Simulation summary

Task: estimate the r2SCAN+rVV10 result for TlCr2F7 in C2/m, #12.
Answer: computed bandgap energy 2.01 eV

Q: What does r2SCAN give for Na6Pb3P4S16 in R3m, #160?
A: The computed bandgap energy is 2.69 eV.
When Na6Pb3P4S16 (β, cubic) is measured, the band gap is 2.57 eV.

Q: What does HSE06 with spin-orbit coupling give for CaZn2P2 in P-3m1, #164?
A: The computed bandgap energy is 1.50 eV.

Q: What does HSE06 give for LiFeTiO4 in Imma?
A: The computed bandgap energy is 3.12 eV.

Q: What does HSE06 give for Ca4TiN4 in P-1, #2?
A: The computed bandgap energy is 2.49 eV.

Q: What does r2SCAN+rVV10 give for Ca5Sb3 in P63/mcm, #193?
A: The computed bandgap energy is 0.00 eV.

Task: estimate the HSE06 result for antifluorite lithium sulphide in Fm-3m, #225.
Answer: computed bandgap energy 4.34 eV

Task: estimate the r2SCAN result for LaTiOsO6 in P2/m, #10.
Answer: computed bandgap energy 1.30 eV

Task: estimate the HSE06 result for sodium tetrahydrogallate in I-42m, #121.
Answer: computed bandgap energy 5.71 eV

Q: What does GW (G0W0@r2SCAN) give for CsTaS3 in P63mc (start: r²SCAN)?
A: The computed bandgap energy is 1.50 eV.

Q: What does r2SCAN+rVV10 give for K2TlBi in Fm-3m, #225?
A: The computed bandgap energy is 0.71 eV.

Task: estimate the r2SCAN+rVV10 result for silver orthoborate in R32, #155.
Answer: computed bandgap energy 0.00 eV